1. surface-hydroxylated m-HfO₂(1̄11) (2.3 OH_t and 2.3 OH_br per nm²), S atom (in ClOS; bonded to O and Cl, and to O of the surface) of reacted SOCl2 (split into ClOS (on Hf and O) and Cl (on Hf)), 0.76 nm⁻² coverage: r²SCAN+rVV10 (remark: other products may be lower) bond length S-O 1.47 Å, bond length S-Cl 2.36 Å, bond length S-O (to the surface) 1.50 Å, height above the adsorbate-free surface's top heavy atom 1.1 Å
2. zinc blende AlN with Mg on 25% of the cation sites and Si on 25% of the cation sites, stress-free, one quasi-random Al24Mg12Si12N48 cell: r²SCAN+rVV10 volume per cation site 21.08 Å³
3. monoclinic GaInO₄Zn (space group P2/m), V_{Ga} defect, cation-ordered structure, total magnetic moment 0 μB for q = -1 and 1 μB for q = -2, metastable configuration at q = -1: DFT-r2SCAN (remark: one charge is never the lowest (negative U); the same atoms are lower as another defect; a lower electronic state was found; less sure for a partly filled level; such barriers missed their lab check, and real ones can be far lower) classical capture barrier from the configuration-coordinate curves (electron capture at charge -1) 0.79 eV, Marcus capture barrier (electron capture at charge -1) 0.90 eV, Marcus capture barrier (hole capture at charge -2) 0.01 eV
4. TiSi (space group Pnma), (111) surface, outer planes as cut: Ti/Si/Si/Ti at depths of 0.0/0.6/1.0/1.6 Å, axes: 6.5 × 3.6 × 5.0 Å: r²SCAN+rVV10//rev-vdW-DF2 (remark: not checked against measurements) surface energy 2.54 J/m²
5. Co at the (10-11)[1-210] symmetric tilt grain boundary in hcp Ru, substituting for Ru, 2.53 solute atoms per nm²: PBEsol + Landauer transport (remark: the same calculation in r2SCAN missed its lab check on pure metals' clean boundaries; what a magnetic solute adds depends strongly on the functional; the functionals differ on the solute's moment; may not be converged; its magnetic state is unsure) specific resistance of one spin channel alone (spin up) 0.636 fΩ m², specific resistance of one spin channel alone (spin down) 0.636 fΩ m²
6. tetragonal MoSi₂ (space group I4/mmm), free-standing [110] NW (diameter 0.82 nm), wire stoichiometry Mo₆Si₁₂, 18 atoms in the 1D unit cell, temperature 300 K, axial current flow: RPBE on rescaled r²SCAN geometries (remark: not checked against measurements; functionals differ widely on its moments; its moments gain little, and may vanish with more k-points) ballistic conductance (Fermi level shifted by -0.2 eV) 3.12 G₀, ballistic conductance (Fermi level shifted by -0.1 eV) 5.06 G₀, ballistic conductance (Fermi level shifted by +0.1 eV) 4.38 G₀, ballistic conductance (Fermi level shifted by +0.2 eV) 3.19 G₀
7. H_i in a-In-Zn-O (In:Zn = 1:3), N = 153 atoms, sample 5, EF − E_CBM = 0, with respect to ½H₂: DFT-HSE06 (remark: a learned potential made the glass; not checked against measurements) formation energy at the most stable site (charge +1) -1.29 eV, formation energy at the most stable site (charge -1, counting only the hydride at -1) 1.17 eV, formation energy at the most stable site (charge -1, as a hydroxyl beside two trapped electrons) 0.34 eV
8. the gas-phase dissociative electron attachment e⁻ + Rh(acac)(chd) → Rh(chd) + acac⁻, acac: acetylacetonato, chd: 1,3-cyclohexadiene: r²SCAN-D4//ωB97X-D3(BJ) (remark: not checked against measurements) thermochemical threshold energy at 0 K 1.99 eV
9. substitutional Mn on the Al site at the Σ5(310)[001] symmetric tilt grain boundary of CsCl-type RuAl, areal solute density 3.55 atoms/nm²: PBEsol + Landauer transport (remark: the same calculation in r2SCAN missed its lab check on pure metals' clean boundaries; what a magnetic solute adds depends strongly on the functional; may not be converged) specific resistance added to the clean boundary's 0 fΩ m², specific resistance 2.24 fΩ m², mean electron reflection probability 74.6 %, Landauer conductance per area 0.3330 ×10¹⁵ S/m²
10. an O vacancy in amorphous In-Ga-Zn oxide (In:Ga:Zn = 2:1:1), mean over samples: DFT-r2SCAN (remark: a learned potential made the glass; not checked against measurements; the RPA puts such levels lower in energy) transition level below conduction band (+2/0, between each charge's most stable site) -0.46 eV
11. α-cristobalite SiO2(101) with 2.4 OSiMe3 and 2.4 OH per nm², surface Si atom (bonded to O and 2 C, and to F of the adsorbate; 1.4 Å below the adsorbate-free surface's top heavy atom) beside reacted SiF4 (split into CH3F3Si (with CH3 from the slab, with no bond to the surface) and F (on Si)), coverage 0.61 per nm²: PBEsol ΔSCF on r²SCAN+rVV10 geometries (remark: its lab check passed, but had no case like this; one of several forms of this termination; other products may be lower) core-level Si 2p3/2 binding energy (from the vacuum level of the adsorbate-free surface, calibrated to one measured line) 107.18 eV, core-level Si 2p3/2 binding-energy shift (relative to the substrate's own line) -0.40 eV
12. gaseous ZnEt(NMe2), name: (dimethylamido)(ethyl)zinc: r²SCAN-D4//ωB97X-D3(BJ) (remark: not checked against measurements; the ion is at best metastable) adiabatic electron affinity -0.15 eV, anion vertical detachment energy 0.76 eV
13. diamond cubic Si, B_{Si}–S_{Si} pair, defect charge of +1: DFT-r2SCAN (remark: such values missed their lab check; one k-point can split like atoms by about 0.3 eV; the frozen core may make Si's shifts 10 to 20% too large) initial-state Si 2p binding-energy shift from the perfect crystal (mean over 3 atoms 2.7 Å from the defect's centre) 0.21 eV, initial-state Si 2p binding-energy shift from the perfect crystal (mean over 3 atoms 3.1 Å from the defect's centre) 1.21 eV, initial-state Si 2p binding-energy shift from the perfect crystal (mean over 2 atoms 3.9 Å from the defect's centre) 0.25 eV, initial-state Si 2p binding-energy shift from the perfect crystal (mean over 5 atoms 4.0 Å from the defect's centre) 0.38 eV, initial-state Si 2p binding-energy shift from the perfect crystal (mean over 3 atoms 4.7 Å from the defect's centre) 0.19 eV, initial-state Si 2p binding-energy shift from the perfect crystal (mean over 3 atoms 5.1 Å from the defect's centre) 0.32 eV
14. Pca2₁ ZrO₂ with 6.25% Ge on the cation sites, (001) film with εxx = εyy = -2% in the film plane, one Zr₃₀Ge₂O₆₄ SQS supercell, all polar units switched together via the tetragonal phase: DFT-r2SCAN (remark: the same calculation in r2SCAN+rVV10 missed its lab check; real films switch at far lower fields) intrinsic coercive field from the path's steepest slope (forward) 10.8 MV/cm, intrinsic coercive field from the path's steepest slope (backward) 8.2 MV/cm
15. an O vacancy in a stack of amorphous Al2O3 between Ru(0001) electrodes, 7.1 Å from the electrode's outer plane at interface 1, in the amorphous Al2O3, at a site bonded to 3 Al, 10.5×10¹³ per cm²: DFT-r2SCAN (remark: one site in one model; includes a wider rearrangement of the stack; not checked against measurements) formation energy at the electrode's Fermi level (against O2 molecules) 3.80 eV, scavenging energy to move this site's O into the electrode (negative if favourable) (between the electrode's inner atoms) 4.74 eV, energy to move this site's O to the nearer interface (negative if favourable) 0.68 eV
16. reaction MoCp(CO)2(NO)* → MoCp(CO)(NO)* + CO* on Mo(110): r²SCAN+rVV10//rev-vdW-DF2 (remark: this method puts whole depositions too far uphill) reaction energy (each species adsorbed separately) -0.13 eV
17. Zn_Ni defect 2.1 Å beneath the Al/Ni-terminated (110) surface of NiAl: BEEF-vdW on rescaled rev-vdW-DF2 geometries (remark: the same calculation in rev-vdW-DF2 missed its lab check on pure metals) substitution energy (Zn taken from solid Zn, Ni returned to ferromagnetic solid Ni) 1.32 eV, segregation energy (from the like site 4.2 Å deep, negative if this site is favored) -0.24 eV
18. InAl7N8 (space group Cm), Sb on In's site, an ordered alloy, with the pure elements as reservoirs: DFT-HSE06 (remark: not checked against measurements) formation energy with Fermi level in mid gap 1.71 eV, most stable charge with Fermi level in mid gap 2 e, formation energy with Fermi level at valence band top (charge +2) -2.84 eV, formation energy with Fermi level at valence band top (charge +1) 0.36 eV, formation energy with Fermi level at valence band top (charge 0) 3.59 eV, formation energy with Fermi level at valence band top (charge -1) 8.14 eV
19. bcc Mo(110)/TaN(111)/bcc Mo(110) junction with 7 atomic layers of N-terminated rock-salt TaN, written from the bottom layer up, lattice-matched with 6:5:6 surface cells, strains up to 0.9%, close-packed rows misoriented by 19° at the lower interface and 19° at the upper: DFT-r2SCAN (remark: an idealized interface) net Bader charge per area of the lower Mo 6.1 e/nm², net Bader charge per area of the TaN -12.3 e/nm², net Bader charge per area of the upper Mo 6.3 e/nm²
20. B-doped wurtzite AlN with B on 16.7% of cation sites, (0001) film, +2% biaxial strain, one Al₄₀B₈N₄₈ SQS: DFT-PBEsol (remark: the same calculation in r2SCAN+rVV10 missed its lab check) electromechanical coupling kt² 11.0 %
21. polar orthorhombic (Pca21) ZrO2 with La on 12.5% of the cation sites and compensating vacancies on 3.12% of the O sites, stress-free, one quasi-random Zr28La4O62 cell, single domain, axis 1 the long one and 3 along the polarization as counted from fluorite: DFT-HSE06 (remark: not checked against measurements; the polar phase is strongly distorted) piezoelectric constant d31 -1.9 pm/V, piezoelectric constant d32 -1.4 pm/V, piezoelectric constant d15 0.1 pm/V, piezoelectric constant d24 9.5 pm/V
22. Si(NH₂)(OSiH₃)₂(NHSiH₃) + H₂O → SiH₃(NH₂) + Si(OH)(NH₂)(OSiH₃)₂ (in water), in pure water, 1 M undissociated molecules, continuum solvation only: r²SCAN-D4/SMD//B3LYP-D4 (remark: checked against only a few measurements) Gibbs energy of reaction at 25 °C -36.4 kJ/mol
23. (0001)-oriented β-Si₃N₄ surface exposing 6.0 Si-H sites/nm² and 6.0 NH sites/nm², butanethiol adsorbed, A = 1.50 nm² per cell: r²SCAN+rVV10 change in the cell's dipole moment on adsorption (positive if its positive end points outward) 0.21 e Å, zero-point correction to the adsorption energy 0.02 eV, harmonic entropy of adsorption (250 °C, 1 bar) -162 J/(mol K)
24. monoclinic Bi₂Pd₅ (space group C2/m), r2SCAN-relaxed structure, b < c < a: r²SCAN + spin-orbit coupling mean Fermi velocity 4.86 ×10⁵ m/s